Calculated properties

Formula	System	Method	Einstein frequency along the stiffest axis (all other atoms fixed) [1/cm]	Einstein wavenumber along the intermediate principal axis (all other atoms fixed) [1/cm]	ν̃_E (softest axis, all other atoms fixed) [1/cm]
alpha-quartz SiO$_2$	complex of a hydrogen interstitial and a boron-on-silicon substitution, charge 0, C1 symmetry, atom: the defect's B, with 3 O as neighbours	DFT-r2SCAN	1133	1092	534